First-principles data

At the hybrid DFT (HSE06) level, BaAg2SnSi (I4mm) shows a calculated band gap of 0.00 eV.

According to DFT-PBEsol, Al4CoIr5 (No. 123) (10 GPa) has a calculated band gap of 0.00 eV.

At the hybrid DFT (HSE06) level, CuGeLiSe3 (No. 1) shows a longest distance from Se to its first shell of neighbours of 2.608 Å.

According to SevenNet-l3i5 (machine-learned potential), TaNi2Si2 (I4/mmm) has a formation energy of -0.51 eV/atom.

According to DFT-PBEsol, dhcp Al (No. 194) (remark: without LO-TO splitting) has a highest zone-center phonon frequency of 324 cm-1.

At the DFT (r2SCAN) level, B4VW (No. 47) shows a volume of 8.3 Å³/atom.

At the r2SCAN+rVV10 level, NbCrN (P4/nmm) (+0.5% uniaxial strain along [110]) shows a density of states within about 0.2 eV of the Fermi level of 0.367 states/eV per atom.

According to PET-OMat-S (machine-learned potential), K4Ge4As2SbP (Cm) has a bulk modulus of 28 GPa.